According to r2SCAN ΔSCF on r2SCAN+rVV10 geometries, a surface Al atom (bonded to 3 N; 1.8 Å below the adsorbate-free surface's top heavy atom) beside intact adsorbed EtSH on AlN(0001) with 0.75 F per top-layer Al atom (surface coverage 1.00 nm⁻²) (remark: its lab check passed, but had no case like this; the slab has an unscreened polarization field; the slab's own field lowers the top's lines by roughly 0.55 eV against the substrate's; a bond of the surface opens) has a core-level Al 2p3/2 binding-energy shift (relative to the substrate's own line) of 0.74 eV and an initial-state part of the Al 2p3/2 shift (relative to the substrate's own line) of 0.63 eV.
At the r2SCAN ΔSCF on r2SCAN+rVV10 geometries level, a surface Al atom (bonded to 5 O, and to O of the adsorbate; 1.7 Å below the adsorbate-free surface's top heavy atom) beside intact adsorbed acetic acid on hydroxyl-covered α-Al2O3(1-102) bearing 4.1 bridging and 4.1 terminal OH per nm² (surface coverage 0.82 nm⁻²) (remark: a bond of the surface opens) shows a core-level Al 2p3/2 binding-energy shift (relative to the substrate's own line) of -0.04 eV, an initial-state part of the Al 2p3/2 shift (relative to the substrate's own line) of -0.24 eV and a final-state (screening) part of the Al 2p3/2 shift (relative to the substrate's own line) of 0.20 eV.